Calculated properties

[r2SCAN meta-GGA] TmAuIn (space group P-62m), (0001) surface, ending in Au2In3 over Tm3Au and, on the other side, ending in Tm3Au over Au2In3: mean surface energy = 1.31 J/m², mean tensile surface stress averaged over directions = 1.3 N/m
[r2SCAN+U] Ba5V5O14 (space group C2/m): energy of formation = -2.90 eV/atom
[r2SCAN meta-GGA] CuKSe3Zr (space group Cmcm, #63), (010)-oriented surface, terminated by a half-occupied layer of K, with 2 Se beneath, from the bulk band edges: ionization energy = 2.05 eV
[r2SCAN+U] double perovskite CoMnNd2O6, (010)-oriented surface, O-terminated, with O and Nd beneath: outer atoms move out from slab middle (O) = -0.24 Å